DFT results

Within RPBE, an isolated W adatom on Cu(100) under 3% biaxial tensile strain (remark: not checked against measurements; the adatom is metastable, as it's lower once it enters or rearranges the surface; functionals disagree on its spin) is found to have an activation energy for adatom hopping along the easiest direction of 0.702 eV and an E_a for exchange with a surface atom of 0.195 eV.